r²SCAN run on AgIn3Sb2Te2 [No. 115], point defect Al_In (next to 2 Sb and 2 Te), substituted fraction x = 1/12 finished: unit-cell parameter a = 4.587 Å, lattice parameter c = 13.03 Å, mean dopant-site bond length (CN = 4) = 2.684 Å, relative variation of the volume per atom = -1.217 %
GGA-PBEsol run on RuNi3Cu2 [No. 156] finished: unit-cell parameter a = 2.533 Å, lattice parameter c = 12.24 Å, ρ_calc = 9.866 g/cm3, nearest-neighbor distance averaged over all atoms = 2.477 Å, minimum nearest-neighbour distance = 2.438 Å